| compound | space group | system | theory | result |
|---|---|---|---|---|
| monoclinic Cu2SrN2(110) | P2/m | 5.0 Å film | MACE-MPA-0 (machine-learned potential) | surface formation energy 0.2 J/m2 |
| W3MoS5Se3 | Cm | neutral S vacancy (site 3 of 5), 24-atom cell | PBE+D3(BJ) | mean outward relaxation of the nearest neighbours around the defect -0.046 Å; max. displacement of host atoms 0.072 Å |